Computed values

TiNbN2 [P4/mmm, #123], +1.6% uniaxial strain along [001] by DFT-PBE → atomic volume 10.4 Å^3/atom
PtPd3 [R-3m, #166] by DFT (r2SCAN) → electronic DOS in a window of about ±0.2 eV centered on the Fermi energy 1.836 states/eV per atom, avg. Fermi velocity vF 3.131 10⁵ m/s
AlN [P6_3/mmc, #194], +1.5% uniaxial strain along [11-20], other dimensions held by PBEsol+D3 → harmonic average of the effective mass of holes over crystal directions 0.674 m_0, ΔE vs. the undeformed cell 3.508 meV atom⁻¹, axial stress under uniaxial loading (tensile positive) 8.615 GPa
LuInGa2O6 [R3, #146] by HSE03 → calculated band gap Eg 3.57 eV
ScSbSeTe2, two-dimensional crystal, +1% uniaxial strain along a shortest lattice vector by DFT (LDA) (remark: doubtful: the k-points may have missed a band edge, or a crossing of bands) → IP 6.05 eV
VW2NbS8 [Pmm2], -1% uniaxial strain along [100] by DFT-PBE (remark: doubtful) → highest spin moment of any atom 1.075 Bohr magnetons
B1 GeC by GFN1-xTB (tight binding) → atomic volume 10.6 Å^3/atom
Mg2TiGeO6 [R3, #146], at 5 GPa by DFT-PBE → electron effective mass 1.43 m_0
Cu2SbBi [P-6m2] by PET-OMat-S (machine-learned potential) → lowest zone-center optical phonon frequency (negative if imaginary) 60.89 cm⁻¹
ordered Sc0.5In0.5N [C2/m, #12] by PET-OMAD-S (machine-learned potential) → atomic volume 11.9 Å^3/atom
InHF2 [P4/mmm], +3% biaxial strain in the (001) plane by DFT-PBE → length of lattice vector a 4.382 Å, unit-cell parameter c 3.688 Å, ρ 3.607 g/cc, mean distance to the closest neighbouring atom 2.018 Å, smallest first-neighbour distance of fluorine 2.191 Å, first-shell F bond distance (max.) 2.191 Å
ScBi2FeO6 [R3, #146] by PET-OMat-S (machine-learned potential) → arithmetic mean of the Voigt and Reuss shear moduli 48.44 GPa, Hill-averaged Young's modulus 125.7 GPa, elastic tensor component C11 205.9 GPa, elastic tensor component C12 105.1 GPa, elastic tensor component C13 50.61 GPa, elastic tensor component C33 141.1 GPa
GaAlPSb [P2221] by DFT (r2SCAN) → ΔE relative to the Pmm2 configuration -0.223 meV atom⁻¹
Sn2ZrNbO6 [Pmm2], on the lattice of Ge2ZrNbO6 by DFT-PBEsol → mean distance to the closest neighbouring atom 2.034 Å, average Sn-site bond length (4 nearest neighbors) 2.408 Å
HfTaTiN3 [Imm2, #44] by SevenNet-0 (machine-learned potential) → atomic volume 10.8 Å^3/atom
TiMoCoAu [P4mm, #99], -1.6% biaxial strain in the (001) plane by DFT-PBE → atomic volume 14.9 Å^3/atom